First-principles data

* bilayer of MoSiGeN4 (N-Si-N-Mo-N-Ge-N from the bottom) in AbBcBbA AcCbCcA stacking, sites labeled bottom to top, uppercase for anions and lowercase for cations: r2SCAN+rVV10 (remark: not checked against measurements) energy relative to AbBcBbA BaAcAaB stacking 90.83 meV per unit cell, interlayer spacing between the facing atomic planes 3.461 Å, electrostatic potential step (vacuum above minus below) -1045.5 mV